Computed values

crystal, symmetry, case, theory, remark, initial-state P 2p core-level shift ΔE_B with respect to the perfect crystal for the atom at 3.7 Å from the defect centre [eV], initial-state P 2p core-level shift ΔE_B with respect to the perfect crystal for the atom at 3.8 Å from the defect centre [eV], "initial-state Ga 2p core-level binding-energy shift relative to the perfect crystal, averaged over 2 atoms 4.0 Å from the defect center [eV]", initial-state P 2p core-level shift ΔE_B with respect to the perfect crystal for the atom at 4.3 Å from the defect centre [eV], "initial-state Ga 2p core-level binding-energy shift relative to the perfect crystal, averaged over 2 atoms 5.2 Å from the defect center [eV]"
zinc-blende GaP, F-43m, "vacancy of P next to interstitial H, charge 0", r2SCAN, "such values missed their lab check, which had only other elements; one k-point can split like atoms by about 0.3 eV", 0.17, 0.19, -0.04, -0.13, -0.20